With MACE-MPA-0 (machine-learned potential), we obtain for a neutral C vacancy in Sc2CSe [R3m] (28-atom cell, from the pure elements) a formation energy of -0.4 eV. Calculations on F incorporated on the O sublattice (site 5 of 5) in orthorhombic Pb2HfTiO6 [Pmm2] (with 8.33% fluorine) with GGA-PBE (remark: doubtful) yield a net spin magnetic moment per cell of 0.169 Bohr magnetons and a maximum local spin moment of 0.082 Bohr magnetons. Calculations on a tetragonal TiCu2Al(110) slab [P4mm] (6.2 Å thick film) with r²SCAN yield a calculated bandgap energy of 0.0 eV. Calculations on a monoclinic CoNi4Si10(100) slab [C2/m] (11.0 Å thick film) with GGA-PBE yield a work function of 4.8 eV. With optB88-vdW, we obtain for a neutral missing S atom in monoclinic PdSeS [P21/c] (supercell size: 24 atoms, reference: pure elements) (remark: doubtful: it includes the strain energy of another functional's geometry) a formation energy of 2.1 eV. With BLYP, we obtain for a β-Si3N4(0001) slab (7.3 Å thick film) an ionization energy of 5.4 eV. Calculations on a (111)-oriented film of LiAu3 (film thickness ~9 Å) with PW91 yield a calculated bandgap energy of 0.0 eV. Calculations on tetragonal MgZnF4 [I41md] with r2SCAN+D4 yield an average electron effective mass of 0.51 mₑ. With PBE+D3, we obtain for a neutral S vacancy (site 1 of 3) in Sn2S3Te [P3m1] (24-atom cell, from the pure elements) (remark: doubtful: it includes the strain energy of another functional's geometry) a formation energy of 1.6 eV. With PBE+D3(BJ), we obtain for Sn incorporated on the In sublattice (site 1 of 2) in 3R-InSe (1 out of 14) (remark: doubtful) an energy of substitution of 0.9 eV. Calculations on rhombohedral Sr2N [R-3m] with PET-OMAD-S (machine-learned potential) yield a mean atomic volume of 31 Å³/atom. Calculations on the (110) surface of zinc-blende GaP [F-43m] (9.7 Å film) with GGA-PBE yield an electron affinity χ of 4.3 eV. Experimentally, it has an electron affinity of 3.45 eV (single crystal, (110) face, cleaved surface, approximate preliminary value, photoemission). Calculations on Ag substituting for Pt in IrPt [R-3m] (1 in 16) with r²SCAN yield a density of states within about 0.4 eV of the Fermi energy of 1.224 states/eV per atom. Calculations on a neutral missing Se atom in rhombohedral SnZnSeTe [R3m] (28-atom simulation cell) with PBE+D3(BJ) yield a calculated electronic gap between occupied and empty levels of 0.113 eV. With r²SCAN, we obtain for Sb incorporated on the Si sublattice (next to 4 Co and 6 Ni) in orthorhombic CoNi3Si2 [Pmc21] (1 out of 8) a lattice constant a of 3.693 Å, a unit-cell parameter b of 7.081 Å, a c lattice constant of 5.050 Å, a ⟨d⟩ from the doped site to its 10 NNs of 2.512 Å and a relative change in mean atomic volume of 3.980 %. Calculations on a tetragonal LuRu2Si2(100) slab [I4/mmm] (6.2 Å thick film) with GGA-PBE yield a surface energy of 2.2 J m⁻².